formula  theory  remark  log10 k_fwd (s⁻¹) at 200 °C  log10 k_fwd (s⁻¹) at 300 °C  log10 k_fwd (s⁻¹) at 400 °C  log10 of the reverse reaction rate per site in s⁻¹ at unit coverages and 300 °C
cyclo[C(CH2CH3)CH2CH2CH2CHCH]* + * → cyclo[C(CH2CH3)CH2CH2CHCHCH]* + H* over Ru(10-11)  harmonic transition-state theory on r2SCAN+rVV10//rev-vdW-DF2  the same calculation in rev-vdW-DF2 missed its lab check on barriers  12.9  12.9  13.0  6.3
the reaction CCCHO* → HCO* + C2* on Mo(110)  harmonic transition-state theory on RPBE//rev-vdW-DF2  -  4.3  6.0  7.1  1.2